Calculated properties

Task: estimate the r2SCAN result for the Sc-Ru-Ir compound Sc3Ru2Ir in P-3m1.
Answer: shear modulus 70.5 GPa, modulus of elasticity in tension 185 GPa, Poisson's ratio ν 0.31, ρ 8.97 g/cm3, B 162 GPa and universal anisotropy index (5G_V/G_R + K_V/K_R − 6) 0.24

In experiments on Mg1.5Fe0.5SiO4 (alloy, wadsleyite, Imma), the bulk modulus is 173 GPa (298 K, isothermal).
Task: estimate the r2SCAN+U result for Mg3FeSi2O8 in Pmc21.
Answer: shear modulus 72.9 GPa, modulus of elasticity in tension 185 GPa, Poisson's ratio ν 0.27, ρ 3.53 g/cm3, B 132 GPa and universal anisotropy index (5G_V/G_R + K_V/K_R − 6) 0.32

Task: estimate the r2SCAN result for Pr(SO4)(OH) in P21/c.
Answer: shear modulus 35.5 GPa, modulus of elasticity in tension 93.6 GPa, Poisson's ratio ν 0.32, ρ 4.49 g/cm3, B 85.5 GPa and universal anisotropy index (5G_V/G_R + K_V/K_R − 6) 1.7

Q: What does r2SCAN give for the Mg-Rh-Pd compound Mg5RhPd4 in P4/mmm?
A: The shear modulus is 42.3 GPa, the modulus of elasticity in tension is 112 GPa, the Poisson's ratio ν is 0.33, the ρ is 6.98 g/cm3, the B is 109 GPa and the universal anisotropy index (5G_V/G_R + K_V/K_R − 6) is 2.6.

Task: estimate the r2SCAN+U result for Mn5Fe(PO4)6 in P1.
Answer: shear modulus 45.5 GPa, modulus of elasticity in tension 123 GPa, Poisson's ratio ν 0.35, ρ 3.47 g/cm3, B 141 GPa and universal anisotropy index (5G_V/G_R + K_V/K_R − 6) 1.8

Task: estimate the r2SCAN result for Y2Pt3AlSi4 in P-4m2.
Answer: shear modulus 51.9 GPa, modulus of elasticity in tension 140 GPa, Poisson's ratio ν 0.35, ρ 8.73 g/cm3, B 150 GPa and universal anisotropy index (5G_V/G_R + K_V/K_R − 6) 0.75

Q: What does r2SCAN give for the Nb-Ir compound Nb5Ir in Cmmm?
A: The shear modulus is 83.8 GPa, the modulus of elasticity in tension is 222 GPa, the Poisson's ratio ν is 0.33, the ρ is 10.6 g/cm3, the B is 212 GPa and the universal anisotropy index (5G_V/G_R + K_V/K_R − 6) is 0.21.

Task: estimate the r2SCAN result for YNiSiN in P4/nmm.
Answer: shear modulus 85.2 GPa, modulus of elasticity in tension 218 GPa, Poisson's ratio ν 0.28, ρ 5.82 g/cm3, B 160 GPa and universal anisotropy index (5G_V/G_R + K_V/K_R − 6) 0.37

Q: What does r2SCAN give for the Mg-Ni-Rh-Sn compound MgNiRhSn in F-43m?
A: The shear modulus is 28.0 GPa, the modulus of elasticity in tension is 78.9 GPa, the Poisson's ratio ν is 0.41, the ρ is 8.41 g/cm3, the B is 146 GPa and the universal anisotropy index (5G_V/G_R + K_V/K_R − 6) is 64.

Q: What does r2SCAN give for the manganese rhodium selenide Mn3RhSe6 in R3?
A: The shear modulus is 28.6 GPa, the modulus of elasticity in tension is 76.2 GPa, the Poisson's ratio ν is 0.33, the ρ is 5.99 g/cm3, the B is 76.2 GPa and the universal anisotropy index (5G_V/G_R + K_V/K_R − 6) is 0.14.

Task: estimate the r2SCAN result for ZnSnP2O7 in P-1.
Answer: shear modulus 19.2 GPa, modulus of elasticity in tension 47.8 GPa, Poisson's ratio ν 0.24, ρ 3.87 g/cm3, B 19.4 GPa and universal anisotropy index (5G_V/G_R + K_V/K_R − 6) 8.0

Q: What does r2SCAN+rVV10 give for the magnesium gallium aluminum selenide MgGaAlSe4 in I-4?
A: The shear modulus is 21.6 GPa, the modulus of elasticity in tension is 55.1 GPa, the Poisson's ratio ν is 0.27, the ρ is 4.13 g/cm3, the B is 40.5 GPa and the universal anisotropy index (5G_V/G_R + K_V/K_R − 6) is 1.3.

Task: estimate the r2SCAN result for the Ba-Au-Al compound BaAuAl in P213.
Answer: shear modulus 19.6 GPa, modulus of elasticity in tension 52.2 GPa, Poisson's ratio ν 0.33, ρ 6.98 g/cm3, B 50.6 GPa and universal anisotropy index (5G_V/G_R + K_V/K_R − 6) 0.14

Q: What does r2SCAN give for the scandium platinum aluminum silicide Sc3PtAl3Si2 in P-62m?
A: The shear modulus is 80.2 GPa, the modulus of elasticity in tension is 197 GPa, the Poisson's ratio ν is 0.23, the ρ is 5.04 g/cm3, the B is 119 GPa and the universal anisotropy index (5G_V/G_R + K_V/K_R − 6) is 0.22.

Q: What does r2SCAN give for the Y-Ru-Cu compound Y3Ru2Cu in P4/mmm?
A: The shear modulus is 41.8 GPa, the modulus of elasticity in tension is 110 GPa, the Poisson's ratio ν is 0.31, the ρ is 7.36 g/cm3, the B is 96.6 GPa and the universal anisotropy index (5G_V/G_R + K_V/K_R − 6) is 0.36.

Task: estimate the r2SCAN+rVV10 result for the chromium titanium vanadium oxide CrTiV2O10 in P-4m2.
Answer: shear modulus 35.5 GPa, modulus of elasticity in tension 89.7 GPa, Poisson's ratio ν 0.26, ρ 3.41 g/cm3, B 45.3 GPa and universal anisotropy index (5G_V/G_R + K_V/K_R − 6) 2.6